Relaxed structures from a DFT study of Rh on Pt's site at the top of the slip by 1/6[11-2] on (111) in Pt (Fm-3m)

They can include metastable forms and reference structures, such as a clean host or a free molecule. Learned potentials proposed many of the starting structures, and made any amorphous part.

A guest at one site (Pt119Rh, net moment 7.9 μB), relaxed in r2SCAN with the slip held:
120
Lattice="8.3613 -4.8274 0 0 9.6548 0 -0.1672 1.5126 22.8473" pbc="T T T"
Pt 5.574 -1.609 1.093
Pt 1.394 0.805 1.096
Pt 4.18 0.805 1.096
Pt 6.967 0.805 1.094
Pt 0.001 3.218 1.094
Pt 2.787 3.218 1.098
Pt 5.573 3.218 1.094
Pt 1.394 5.632 1.094
Pt 4.18 5.632 1.094
Pt 6.968 5.632 1.094
Pt 0 8.046 1.093
Pt 2.787 8.047 1.093
Pt 4.181 -0.804 3.374
Pt 6.968 -0.805 3.368
Pt 0.001 1.609 3.374
Pt 2.787 1.609 3.379
Pt 5.574 1.609 3.374
Pt 1.394 4.023 3.374
Pt 4.18 4.022 3.375
Pt 6.967 4.023 3.369
Pt 0 6.437 3.369
Pt 2.787 6.437 3.368
Pt 5.574 6.436 3.369
Pt 1.394 8.851 3.373
Pt 6.965 -2.41 5.642
Pt 5.57 0.003 5.648
Pt 6.97 2.417 5.643
Pt -0.004 4.828 5.643
Pt 2.787 4.821 5.649
Pt 5.578 4.828 5.643
Pt 1.395 7.237 5.642
Pt 4.179 7.237 5.643
Pt 0.005 9.658 5.648
Pt 2.787 -0.001 5.654
Pt 1.393 2.414 5.654
Pt 4.181 2.414 5.655
Pt 5.568 -1.607 7.912
Pt 1.401 0.809 7.932
Pt 4.172 0.811 7.934
Pt 6.963 0.809 7.913
Pt -0.005 3.221 7.913
Pt 2.789 3.207 7.934
Pt 5.579 3.222 7.914
Pt 1.393 5.625 7.912
Pt 4.182 5.625 7.913
Pt 6.972 5.636 7.912
Pt 0.005 8.047 7.911
Pt 2.787 8.04 7.912
Pt 4.173 -0.788 10.209
Pt 6.97 -0.802 10.208
Pt 0.012 1.61 10.208
Rh 2.778 1.604 10.21
Pt 5.557 1.61 10.213
Pt 1.404 4.009 10.21
Pt 4.173 4.008 10.214
Pt 6.968 4.023 10.208
Pt 0.004 6.436 10.206
Pt 2.791 6.437 10.208
Pt 5.575 6.44 10.206
Pt 1.401 8.86 10.207
Pt 5.402 -1.706 12.542
Pt 8.191 -1.707 12.544
Pt 1.235 0.712 12.53
Pt 4.012 0.713 12.525
Pt 6.8 0.707 12.544
Pt 2.624 3.118 12.525
Pt 5.41 3.123 12.546
Pt 8.195 3.121 12.543
Pt 1.223 5.532 12.543
Pt 4.013 5.536 12.545
Pt 6.801 5.536 12.543
Pt 2.617 7.948 12.543
Pt 8.196 -3.316 14.84
Pt 4.014 -0.899 14.84
Pt 6.802 -0.903 14.844
Pt 2.621 1.513 14.835
Pt 5.406 1.511 14.841
Pt 8.194 1.512 14.845
Pt 1.228 3.925 14.84
Pt 4.011 3.926 14.841
Pt 6.799 3.926 14.844
Pt 2.619 6.342 14.844
Pt 5.407 6.34 14.845
Pt 1.225 8.756 14.84
Pt 6.801 -2.511 17.113
Pt 2.62 -0.096 17.109
Pt 5.407 -0.097 17.111
Pt 8.194 -0.096 17.114
Pt 1.227 2.318 17.11
Pt 4.013 2.317 17.11
Pt 6.8 2.317 17.114
Pt 2.62 4.731 17.112
Pt 5.407 4.731 17.114
Pt 8.195 4.731 17.111
Pt 1.226 7.145 17.113
Pt 4.014 7.144 17.114
Pt 5.407 -1.705 19.386
Pt 8.194 -1.706 19.386
Pt 1.227 0.708 19.384
Pt 4.013 0.708 19.384
Pt 6.8 0.708 19.387
Pt 2.62 3.122 19.387
Pt 5.407 3.121 19.387
Pt 8.194 3.122 19.386
Pt 1.227 5.535 19.387
Pt 4.013 5.535 19.388
Pt 6.801 5.535 19.387
Pt 2.62 7.949 19.386
Pt 8.194 -3.315 21.663
Pt 4.013 -0.901 21.662
Pt 6.801 -0.901 21.663
Pt 2.62 1.512 21.663
Pt 5.407 1.513 21.663
Pt 8.194 1.513 21.663
Pt 1.226 3.926 21.665
Pt 4.013 3.926 21.665
Pt 6.8 3.926 21.663
Pt 2.62 6.34 21.664
Pt 5.407 6.34 21.663
Pt 1.226 8.754 21.662

A guest at one site (Pt119Rh, net moment 8.2 μB), relaxed in r2SCAN with the slip held:
120
Lattice="8.3613 -4.8274 0 0 9.6548 0 -0.1672 1.5126 22.8473" pbc="T T T"
Pt 5.576 -1.61 1.091
Pt 1.394 0.804 1.102
Pt 4.18 0.804 1.097
Pt 6.968 0.805 1.093
Pt 0.001 3.218 1.098
Pt 2.786 3.218 1.098
Pt 5.573 3.217 1.091
Pt 1.394 5.634 1.091
Pt 4.181 5.632 1.093
Pt 6.969 5.632 1.098
Pt 0 8.046 1.097
Pt 2.787 8.046 1.097
Pt 4.178 -0.803 3.374
Pt 6.964 -0.804 3.37
Pt 0 1.609 3.381
Pt 2.788 1.609 3.381
Pt 5.577 1.612 3.37
Pt 1.393 4.019 3.374
Pt 4.185 4.024 3.37
Pt 6.971 4.025 3.374
Pt 0.001 6.433 3.37
Pt 2.786 6.433 3.37
Pt 5.571 6.439 3.37
Pt 1.394 8.849 3.381
Pt 6.962 -2.41 5.644
Pt 5.567 0.006 5.645
Pt 4.187 2.417 5.644
Pt 6.977 2.417 5.645
Pt -0.002 4.819 5.644
Pt 2.789 4.818 5.644
Pt 5.582 4.833 5.645
Pt 1.394 7.234 5.644
Pt 4.172 7.244 5.644
Pt 2.776 0.006 5.663
Pt 1.393 2.401 5.664
Pt 0.011 9.662 5.663
Pt 5.572 -1.608 7.909
Rh 1.395 0.805 7.917
Pt 4.166 0.806 7.911
Pt 6.968 0.804 7.907
Pt 0.006 3.205 7.911
Pt 2.781 3.205 7.911
Pt 5.576 3.219 7.908
Pt 1.393 5.63 7.908
Pt 4.18 5.632 7.907
Pt 6.983 5.633 7.911
Pt 0.008 8.058 7.91
Pt 2.779 8.058 7.911
Pt 4.184 -0.806 10.207
Pt 6.974 -0.808 10.204
Pt 0.006 1.604 10.194
Pt 2.783 1.607 10.193
Pt 5.572 1.604 10.203
Pt 1.394 4.027 10.207
Pt 4.175 4.022 10.204
Pt 6.963 4.02 10.207
Pt -0.002 6.441 10.204
Pt 2.788 6.443 10.203
Pt 5.577 6.432 10.203
Pt 1.392 8.859 10.192
Pt 5.407 -1.705 12.543
Pt 8.194 -1.705 12.544
Pt 1.225 0.707 12.539
Pt 4.013 0.709 12.542
Pt 6.801 0.708 12.542
Pt 2.62 3.121 12.543
Pt 5.407 3.122 12.542
Pt 8.195 3.121 12.544
Pt 1.227 5.535 12.544
Pt 4.013 5.536 12.542
Pt 6.8 5.536 12.544
Pt 2.621 7.949 12.542
Pt 8.195 -3.315 14.844
Pt 4.013 -0.901 14.844
Pt 6.8 -0.901 14.845
Pt 2.619 1.513 14.843
Pt 5.406 1.513 14.843
Pt 8.194 1.512 14.844
Pt 1.226 3.926 14.845
Pt 4.014 3.926 14.844
Pt 6.801 3.926 14.844
Pt 2.62 6.34 14.845
Pt 5.407 6.34 14.844
Pt 1.227 8.754 14.843
Pt 6.801 -2.51 17.115
Pt 2.62 -0.096 17.113
Pt 5.407 -0.097 17.114
Pt 8.194 -0.096 17.115
Pt 1.226 2.317 17.115
Pt 4.013 2.317 17.114
Pt 6.8 2.317 17.113
Pt 2.62 4.731 17.115
Pt 5.407 4.73 17.114
Pt 8.194 4.731 17.113
Pt 1.226 7.145 17.114
Pt 4.014 7.144 17.114
Pt 5.407 -1.706 19.387
Pt 8.194 -1.706 19.389
Pt 1.226 0.708 19.388
Pt 4.013 0.708 19.387
Pt 6.8 0.708 19.387
Pt 2.62 3.122 19.389
Pt 5.407 3.122 19.387
Pt 8.194 3.122 19.386
Pt 1.226 5.535 19.388
Pt 4.014 5.536 19.387
Pt 6.801 5.535 19.387
Pt 2.62 7.949 19.386
Pt 8.195 -3.315 21.667
Pt 4.013 -0.901 21.663
Pt 6.801 -0.902 21.664
Pt 2.619 1.513 21.666
Pt 5.407 1.513 21.664
Pt 8.194 1.512 21.664
Pt 1.226 3.926 21.667
Pt 4.013 3.926 21.664
Pt 6.801 3.926 21.663
Pt 2.62 6.34 21.664
Pt 5.407 6.34 21.664
Pt 1.226 8.755 21.663

A guest at one site (Pt119Rh, net moment 7.7 μB), relaxed in r2SCAN with the slip held:
120
Lattice="8.3613 -4.8274 0 0 9.6548 0 -0.1672 1.5126 22.8473" pbc="T T T"
Pt 5.572 -1.607 1.095
Pt 1.394 0.804 1.103
Pt 4.179 0.806 1.097
Pt 6.965 0.805 1.095
Pt 0 3.218 1.104
Pt 2.788 3.218 1.104
Pt 5.576 3.221 1.095
Pt 1.394 5.63 1.098
Pt 4.184 5.633 1.095
Pt 6.97 5.633 1.098
Pt 0 8.043 1.095
Pt 2.786 8.043 1.095
Pt 4.174 -0.802 3.373
Pt 6.963 -0.802 3.371
Pt 0.01 1.615 3.387
Pt 2.778 1.615 3.387
Pt 5.568 1.614 3.373
Pt 1.394 4.012 3.388
Pt 4.185 4.026 3.372
Pt 6.974 4.025 3.373
Pt -0.001 6.429 3.373
Pt 2.788 6.43 3.373
Pt 5.58 6.441 3.373
Pt 1.393 8.844 3.372
Pt 6.984 -2.413 5.641
Pt 2.779 0.014 5.641
Pt 5.574 0 5.641
Rh 1.393 2.413 5.644
Pt 4.165 2.414 5.641
Pt 6.967 2.414 5.642
Pt 0.008 4.813 5.642
Pt 2.779 4.814 5.642
Pt 5.574 4.828 5.641
Pt 1.393 7.241 5.641
Pt 4.181 7.241 5.642
Pt 0.008 9.668 5.641
Pt 5.58 -1.613 7.906
Pt 1.394 0.815 7.892
Pt 4.185 0.802 7.907
Pt 6.974 0.802 7.906
Pt 0.01 3.213 7.893
Pt 2.778 3.213 7.894
Pt 5.568 3.214 7.906
Pt 1.393 5.637 7.907
Pt 4.174 5.63 7.906
Pt 6.963 5.63 7.907
Pt -0.001 8.052 7.906
Pt 2.788 8.052 7.906
Pt 4.18 -0.806 10.207
Pt 6.966 -0.806 10.205
Pt 0 1.609 10.199
Pt 2.788 1.61 10.199
Pt 5.575 1.608 10.208
Pt 1.394 4.024 10.2
Pt 4.184 4.024 10.205
Pt 6.968 4.022 10.207
Pt -0.001 6.437 10.208
Pt 2.787 6.438 10.208
Pt 5.573 6.436 10.208
Pt 1.392 8.85 10.204
Pt 5.407 -1.705 12.546
Pt 8.194 -1.706 12.542
Pt 1.226 0.708 12.541
Pt 4.012 0.709 12.543
Pt 6.801 0.709 12.547
Pt 2.619 3.121 12.541
Pt 5.407 3.122 12.546
Pt 8.194 3.121 12.546
Pt 1.227 5.534 12.544
Pt 4.013 5.535 12.546
Pt 6.801 5.536 12.544
Pt 2.621 7.949 12.546
Pt 8.194 -3.315 14.844
Pt 4.014 -0.9 14.846
Pt 6.802 -0.902 14.846
Pt 2.62 1.513 14.844
Pt 5.407 1.512 14.846
Pt 8.195 1.513 14.847
Pt 1.226 3.926 14.846
Pt 4.012 3.926 14.846
Pt 6.8 3.926 14.845
Pt 2.619 6.34 14.847
Pt 5.407 6.34 14.846
Pt 1.226 8.755 14.845
Pt 6.801 -2.51 17.115
Pt 2.62 -0.097 17.114
Pt 5.407 -0.097 17.115
Pt 8.194 -0.096 17.117
Pt 1.226 2.317 17.115
Pt 4.013 2.317 17.115
Pt 6.8 2.317 17.115
Pt 2.62 4.731 17.116
Pt 5.407 4.731 17.115
Pt 8.194 4.731 17.114
Pt 1.226 7.145 17.116
Pt 4.014 7.144 17.115
Pt 5.407 -1.705 19.388
Pt 8.194 -1.706 19.39
Pt 1.226 0.709 19.388
Pt 4.013 0.708 19.388
Pt 6.801 0.708 19.389
Pt 2.62 3.122 19.39
Pt 5.406 3.122 19.388
Pt 8.194 3.121 19.388
Pt 1.226 5.535 19.391
Pt 4.013 5.535 19.389
Pt 6.801 5.535 19.388
Pt 2.62 7.949 19.388
Pt 8.194 -3.314 21.667
Pt 4.013 -0.901 21.664
Pt 6.801 -0.901 21.667
Pt 2.62 1.513 21.667
Pt 5.408 1.512 21.662
Pt 8.195 1.512 21.668
Pt 1.226 3.926 21.671
Pt 4.013 3.926 21.667
Pt 6.801 3.926 21.664
Pt 2.619 6.34 21.668
Pt 5.406 6.339 21.662
Pt 1.226 8.755 21.662

A guest at one site (Pt119Rh, net moment 7.3 μB), relaxed in r2SCAN with the slip held:
120
Lattice="8.3613 -4.8274 0 0 9.6548 0 -0.1672 1.5126 22.8473" pbc="T T T"
Pt 5.568 -1.607 1.097
Pt 1.403 0.81 1.111
Pt 4.171 0.81 1.111
Pt 6.962 0.809 1.097
Pt -0.005 3.221 1.096
Pt 2.787 3.208 1.111
Pt 5.579 3.221 1.096
Pt 1.392 5.625 1.097
Pt 4.182 5.625 1.097
Pt 6.973 5.636 1.097
Pt 0.006 8.048 1.097
Pt 2.787 8.04 1.095
Pt 4.173 -0.791 3.368
Pt 6.968 -0.805 3.369
Pt 0.016 1.609 3.369
Rh 2.787 1.609 3.368
Pt 5.558 1.609 3.368
Pt 1.402 4.01 3.369
Pt 4.172 4.009 3.369
Pt 6.967 4.023 3.369
Pt 0 6.437 3.369
Pt 2.787 6.437 3.369
Pt 5.574 6.437 3.369
Pt 1.401 8.864 3.368
Pt 6.974 -2.418 5.638
Pt 2.787 0.011 5.622
Pt 5.579 -0.003 5.638
Pt 1.404 2.408 5.622
Pt 4.171 2.408 5.622
Pt 6.962 2.409 5.638
Pt 0.007 4.825 5.638
Pt 2.787 4.833 5.639
Pt 5.567 4.825 5.638
Pt 1.392 7.248 5.638
Pt 4.182 7.248 5.638
Pt -0.005 9.652 5.639
Pt 5.578 -1.61 7.908
Pt 1.393 0.804 7.899
Pt 4.181 0.804 7.898
Pt 6.97 0.802 7.908
Pt 0.003 3.217 7.905
Pt 2.787 3.219 7.899
Pt 5.571 3.216 7.905
Pt 1.394 5.636 7.909
Pt 4.18 5.636 7.909
Pt 6.965 5.629 7.909
Pt -0.004 8.045 7.908
Pt 2.787 8.049 7.904
Pt 4.179 -0.805 10.205
Pt 6.964 -0.803 10.211
Pt 0.001 1.611 10.205
Pt 2.787 1.609 10.201
Pt 5.574 1.611 10.205
Pt 1.392 4.022 10.206
Pt 4.182 4.022 10.206
Pt 6.972 4.025 10.211
Pt 0 6.436 10.21
Pt 2.787 6.433 10.211
Pt 5.574 6.436 10.209
Pt 1.395 8.85 10.205
Pt 5.406 -1.705 12.546
Pt 8.194 -1.706 12.546
Pt 1.227 0.708 12.544
Pt 4.013 0.708 12.543
Pt 6.8 0.709 12.547
Pt 2.62 3.121 12.545
Pt 5.407 3.122 12.546
Pt 8.194 3.122 12.547
Pt 1.226 5.535 12.547
Pt 4.013 5.535 12.548
Pt 6.801 5.536 12.547
Pt 2.62 7.949 12.546
Pt 8.195 -3.315 14.847
Pt 4.014 -0.901 14.846
Pt 6.801 -0.901 14.847
Pt 2.62 1.513 14.846
Pt 5.406 1.512 14.847
Pt 8.194 1.513 14.847
Pt 1.227 3.926 14.848
Pt 4.013 3.926 14.848
Pt 6.8 3.926 14.847
Pt 2.62 6.34 14.848
Pt 5.407 6.34 14.847
Pt 1.226 8.754 14.846
Pt 6.801 -2.51 17.116
Pt 2.62 -0.095 17.115
Pt 5.406 -0.096 17.116
Pt 8.195 -0.097 17.117
Pt 1.227 2.317 17.118
Pt 4.013 2.317 17.118
Pt 6.8 2.317 17.116
Pt 2.62 4.73 17.118
Pt 5.406 4.73 17.117
Pt 8.195 4.731 17.116
Pt 1.226 7.144 17.116
Pt 4.013 7.144 17.116
Pt 5.407 -1.706 19.388
Pt 8.195 -1.706 19.392
Pt 1.226 0.709 19.391
Pt 4.014 0.709 19.391
Pt 6.801 0.708 19.387
Pt 2.62 3.122 19.395
Pt 5.406 3.121 19.392
Pt 8.194 3.122 19.388
Pt 1.227 5.535 19.392
Pt 4.013 5.535 19.392
Pt 6.8 5.535 19.387
Pt 2.62 7.95 19.386
Pt 8.196 -3.313 21.668
Pt 4.013 -0.904 21.665
Pt 6.798 -0.899 21.665
Pt 2.62 1.511 21.673
Pt 5.405 1.514 21.668
Pt 8.191 1.514 21.665
Pt 1.226 3.926 21.674
Pt 4.014 3.926 21.674
Pt 6.803 3.929 21.665
Pt 2.62 6.337 21.668
Pt 5.41 6.341 21.665
Pt 1.227 8.75 21.665

A guest at one site (Pt119Rh, net moment 7.3 μB), relaxed in r2SCAN with the slip held:
120
Lattice="8.3613 -4.8274 0 0 9.6548 0 -0.1672 1.5126 22.8473" pbc="T T T"
Pt 5.574 -1.609 1.093
Rh 1.394 0.805 1.093
Pt 4.165 0.804 1.093
Pt 6.968 0.804 1.093
Pt 0.008 3.205 1.093
Pt 2.779 3.205 1.093
Pt 5.574 3.218 1.093
Pt 1.394 5.632 1.093
Pt 4.181 5.632 1.093
Pt 6.983 5.632 1.093
Pt 0.008 8.059 1.093
Pt 2.779 8.059 1.093
Pt 2.777 1.604 3.35
Pt 1.393 8.861 3.349
Pt 4.186 -0.807 3.366
Pt 6.975 -0.807 3.365
Pt 0.01 1.604 3.35
Pt 5.569 1.604 3.365
Pt 1.394 4.029 3.366
Pt 4.174 4.02 3.365
Pt 6.963 4.02 3.366
Pt -0.002 6.444 3.365
Pt 2.789 6.444 3.365
Pt 5.58 6.432 3.365
Pt 6.971 -2.416 5.636
Pt 2.787 0 5.63
Pt 5.577 -0.003 5.639
Pt 1.394 2.415 5.631
Pt 4.177 2.412 5.636
Pt 6.964 2.413 5.64
Pt 0.001 4.831 5.64
Pt 2.786 4.831 5.64
Pt 5.572 4.825 5.639
Pt 1.394 7.245 5.636
Pt 4.185 7.24 5.64
Pt 0 9.654 5.63
Pt 5.574 -1.609 7.91
Pt 1.394 0.805 7.902
Pt 4.18 0.805 7.906
Pt 6.968 0.804 7.909
Pt 0 3.218 7.906
Pt 2.787 3.218 7.906
Pt 5.575 3.219 7.91
Pt 1.393 5.631 7.911
Pt 4.181 5.632 7.909
Pt 6.969 5.632 7.906
Pt 0.001 8.046 7.905
Pt 2.787 8.046 7.905
Pt 4.179 -0.804 10.208
Pt 6.967 -0.805 10.209
Pt 0 1.609 10.208
Pt 2.787 1.609 10.207
Pt 5.574 1.609 10.209
Pt 1.394 4.022 10.21
Pt 4.181 4.023 10.209
Pt 6.969 4.023 10.208
Pt 0 6.436 10.209
Pt 2.787 6.436 10.209
Pt 5.574 6.437 10.209
Pt 1.393 8.851 10.206
Pt 5.408 -1.706 12.547
Pt 8.194 -1.706 12.548
Pt 1.226 0.708 12.547
Pt 4.014 0.708 12.547
Pt 6.801 0.708 12.547
Pt 2.619 3.122 12.548
Pt 5.407 3.121 12.547
Pt 8.194 3.122 12.546
Pt 1.226 5.536 12.548
Pt 4.013 5.536 12.547
Pt 6.8 5.535 12.547
Pt 2.62 7.949 12.546
Pt 8.195 -3.315 14.85
Pt 4.013 -0.901 14.847
Pt 6.801 -0.901 14.848
Pt 2.619 1.513 14.85
Pt 5.406 1.513 14.847
Pt 8.194 1.512 14.848
Pt 4.012 3.926 14.848
Pt 6.801 3.926 14.847
Pt 2.62 6.34 14.848
Pt 5.408 6.34 14.848
Pt 1.226 8.755 14.847
Pt 1.226 3.926 14.85
Pt 6.801 -2.511 17.12
Pt 2.62 -0.096 17.12
Pt 5.408 -0.097 17.115
Pt 8.194 -0.097 17.12
Pt 1.226 2.317 17.124
Pt 4.013 2.317 17.119
Pt 6.8 2.317 17.116
Pt 2.619 4.73 17.12
Pt 5.406 4.73 17.115
Pt 8.194 4.732 17.12
Pt 1.226 7.146 17.114
Pt 4.013 7.144 17.116
Pt 5.405 -1.703 19.389
Pt 8.194 -1.706 19.399
Pt 1.226 0.707 19.398
Pt 4.011 0.71 19.393
Pt 6.797 0.709 19.389
Pt 2.62 3.122 19.398
Pt 5.409 3.124 19.389
Pt 8.195 3.118 19.389
Pt 1.226 5.532 19.393
Pt 4.017 5.536 19.389
Pt 6.803 5.537 19.393
Pt 2.619 7.946 19.389
Pt 4.007 -0.899 21.667
Pt 6.796 -0.898 21.666
Pt -0.158 1.518 21.682
Pt 2.611 1.518 21.682
Pt 5.402 1.517 21.667
Pt 8.193 1.505 21.667
Pt 1.226 3.915 21.682
Pt 4.018 3.929 21.666
Pt 6.807 3.929 21.667
Pt 2.621 6.333 21.667
Pt 5.412 6.345 21.667
Pt 1.226 8.748 21.666
